Simulation summary

GGA-PBE gives BaSeS (Cc) (remark: doubtful) a hole conductivity effective mass (directional harmonic mean) of 1.415 mₑ.
GGA-PBE predicts that ordered SrSe0.75S0.25 (Pm-3m) has a hole conductivity effective mass (directional harmonic mean) of 0.448 mₑ, a G_Hill of 28.33 GPa, a VRH Young's modulus of 69.68 GPa, a frequency of the highest optical mode at Γ in the computed cell of 158.3 1/cm, a mixing energy relative to SrS and SrSe in the Fm-3m structure of 10.37 meV per atom and a Poisson's ratio νH in the Hill approximation of 0.230.
vdW-DF gives SnSiGeO6 (P1) (remark: doubtful) a hole conductivity effective mass (directional harmonic mean) of 4.081 mₑ.
GGA-PBEsol gives In2SiGeO7 (Cm) (remark: doubtful) a hole conductivity effective mass (directional harmonic mean) of 2.314 mₑ.
r²SCAN predicts that CsKRb2Zr2F12 (P3m1) (remark: doubtful) has a hole conductivity effective mass (directional harmonic mean) of 7.755 mₑ.
revPBE+D3(BJ)+SOC gives PbSiCS (R3m) (remark: doubtful) a hole conductivity effective mass (directional harmonic mean) of 1.007 mₑ.
r²SCAN gives HfTiNi2Sn2 (Pmn21) a hole conductivity effective mass (directional harmonic mean) of 0.681 mₑ, a G_Hill of 80.87 GPa, a VRH Young's modulus of 202.7 GPa, a Poisson's ratio νH in the Hill approximation of 0.254 and a polycrystalline longitudinal sound velocity of 5.229 km/s.
r²SCAN+rVV10 predicts that a sheet of PtSnMoSe6 (R3) (1 layer) has a hole conductivity effective mass (directional harmonic mean) of 0.471 mₑ.